DFT results

* gas-phase dissociation Al(O)Me⁺ → AlO + CH3⁺: ωB97M-V//ωB97X-D3(BJ) (remark: not checked against measurements) energy change on dissociation at 0 K 3.72 eV
* gas-phase dissociation BH2(SMe)⁺ → BH(SMe)⁺ + H: ωB97M-V//ωB97X-D3(BJ) (remark: not checked against measurements) energy change on dissociation at 0 K 1.79 eV